formula; space group; case; functional; result
TbRu2Si2; I4/mmm; -; r²SCAN; enthalpy of formation -0.98 eV atom⁻¹
SrLaMgAsO6; R3; neutral Vac_O; r²SCAN; vacancy-induced change in total magnetic moment 0.00 μB
(0001)-oriented Cs7AsTe2 surface; P63/mmc; -; r2SCAN+rVV10; "semilocal ionisation potential IP = E_vac − E_V 1.51 eV; EA (semi-local DFT) 1.19 eV"
BaCoO2; P3121; -; r2SCAN+U; enthalpy of formation -2.09 eV atom⁻¹
VO; Pmmn; -; HSE; calculated E_gap 3.32 eV
NaSb4I12Br7Cl24; P1; -; rev-vdW-DF2; volume 33.1 A^3/atom
ZnMn3TeO10; P42nm; -; r2SCAN+U; enthalpy of formation -1.61 eV atom⁻¹
CaMgS2; Pmmn; -; HSE; calculated E_gap 3.78 eV
TiSn5O12; P2/c; -; G0W0 with the Bethe-Salpeter equation (from r2SCAN); "calculated G0W0+BSE optical gap 3.85 eV; calculated binding energy of the exciton associated with the optical gap 0.38 eV"
LiSr6La2V3O16; P-1; -; r2SCAN+U; "ρ 5.46 g/cm^3; formation energy with respect to competing phases 24 meV/atom"
V36Au12C25; C2/m; (001) surface; r²SCAN; adsorption energy of the undissociated H2O molecule with the r²SCAN meta-GGA -0.25 eV
Pt3In5; C2/m; -; the RPA on formation and cohesion (on r2SCAN's orbitals); RPA cohesive energy 4.17 eV atom⁻¹
Ag2MgGeO4; I-4; -; r²SCAN; "ρ 5.70 g/cm^3; formation energy with respect to competing phases 42 meV/atom; cohesive energy per atom 4.32 eV atom⁻¹"
Ta48MnSi15; P1; -; r²SCAN; enthalpy of formation -0.38 eV atom⁻¹
Sr4La2Bi2Zn3NiTa4O24; P-1; -; r²SCAN; "ρ 7.81 g/cm^3; formation energy with respect to competing phases 38 meV/atom; cohesive energy per atom 5.96 eV atom⁻¹"
NaCo3O6; C2/m; -; r2SCAN+U+rVV10; "ρ 4.42 g/cm^3; formation energy with respect to competing phases 45 meV/atom"